Calculations on the La_Ca-V_Ca associate in alpha-CaF2 (charge -1, atom: F with 3 Ca at 2.24 to 2.25 Å, 2.6 Å from the defect) with r2SCAN ΔSCF (remark: such values missed their lab check, which had only other elements) yield a change in fluorine 1s binding energy from its perfect-crystal value of -1.21 eV, an initial-state component of the fluorine 1s XPS chemical shift, referenced to the defect-free host of -1.25 eV and a screening contribution to the F 1s binding-energy shift with respect to the pristine crystal of 0.04 eV.

With HSE06 ΔSCF on r2SCAN+rVV10 geometries, we obtain for an F atom (in a molecule with no bond to the surface; bonded to S; F-S 1.55 Å; one of 2 alike) of intact adsorbed SF4 on amorphous Al2O3 surface with OH at an areal density of 7.2 nm⁻² (coverage 0.90 per nm²) (remark: not checked against measurements; one small patch, and a learned potential made the glass; the surface is metastable, as it has a lower form; partly dissociated, with a bond stretched by over 18%; at best metastable, as a reacted form is lower; less sure, as electrons probably drifted into a level that the hole pulls down) a gas-phase-referenced F 1s CLS (SF4, F bonded to S, F–S 1.56 Å) of -0.29 eV.

Calculations on an F atom (in C4HF6; bonded to C; F-C 1.36 Å; one of 3 alike) of reacted hexafluorobutadiene (turned into C4HF6 (with H from the slab, on Hf and O)) on hydroxylated monoclinic HfO2(001), with 7.6 bridging OH per nm² (coverage 0.95 per nm²) with PBEsol ΔSCF on r2SCAN+rVV10 geometries (remark: not checked against measurements; other products may be lower) yield a core-level F 1s binding-energy shift relative to F bonded to C in gaseous C4F6, a mean over 6 such atoms of -1.79 eV.

With r2SCAN ΔSCF on r2SCAN+rVV10 geometries, we obtain for an F atom (in F5W; bonded to W; F-W 1.87 Å) of the adsorbed product of the step WF6 → WF5* + F* on pristine wurtzite ZnO(10-10) (coverage 0.75 per nm²) (remark: not checked against measurements; the product may have lower forms; less sure, as electrons probably drifted into a level that the hole pulls down) a F 1s XPS chemical shift referenced to the F atom bonded to W in the free WF6 molecule of -3.17 eV and a screening contribution to the F 1s binding energy shift with respect to F bound to W in gaseous WF6 of -1.58 eV.